DFT results

* Sn2GeSi5 [P1, No. 1]: SCAN (remark: doubtful: it includes the strain energy of another functional's geometry) mixing enthalpy with respect to Cm Sn3Si5 and Cm Ge3Si5 25.58 meV per atom